Computed values

| Formula | Space group | System | Theory | Result |
|---|---|---|---|---|
| Ag3Ga2FeSeS5 | P1, No. 1 | - | GGA-PBEsol | density of states within about 0.4 eV of the Fermi level 0.317 states/eV per atom; spin polarisation near the Fermi level -3.73 %; largest spin moment on one atom 3.302 μB |
| Co6VSi4 | P-6m2, No. 187 | - | BEEF-vdW | density of states within about 0.4 eV of the Fermi level 0.947 states/eV per atom; spin polarisation near the Fermi level 24.79 %; largest spin moment on one atom 1.043 μB |
| HfZrTi2Te8 | P2/m, No. 10 | -2.25% strain along [100], no Poisson relaxation | rev-vdW-DF2 | density of states within about 0.4 eV of the Fermi level 0.440 states/eV per atom; energy relative to the unstrained cell 4.043 meV/atom; uniaxial stress, positive in tension -2.030 GPa |
| La12PdAuIn4 | P-62m, No. 189 | (0001) in-plane biaxial strain of -2.25%, no out-of-plane cell relaxation | HSE | density of states within about 0.4 eV of the Fermi level 0.928 states/eV per atom; energy relative to the unstrained cell 9.836 meV/atom; mean in-plane stress, positive in tension -2.355 GPa |